Computed values

With r2SCAN+rVV10, we obtain for GeCl4 on p(2×2)-O/Ir(111), 0.25 ML O in fcc hollows (coverage 0.98 per nm², intact) (remark: at best metastable, as a reacted form is lower in r2SCAN+rVV10) a shortest adsorbate–surface Cl–Ir distance of 2.40 angstrom, a shortest adsorbate–surface Ge–O distance of 1.93 angstrom and a largest change in Ge-Cl bond length on adsorption of 0.347 angstrom.